First-principles data

1. Ag3SeF2 (Immm), (010) surface, 10.3 Å film: TM (remark: doubtful: it includes the strain energy of another functional's geometry) specific surface energy 0.42 J m⁻²